Simulation summary

monoclinic GeSeS in No. 9 by optB88-vdW -> me* 0.37 mₑ
Hf4S3Se5 in Cm, sheet, 2 layers by optB88-vdW (remark: doubtful) -> me* 0.37 mₑ
monoclinic SnSi₄GeC₆ in No. 8 by r2SCAN -> me* 0.31 mₑ
ScAl2InN4 in Cm by revTPSS -> me* 0.54 mₑ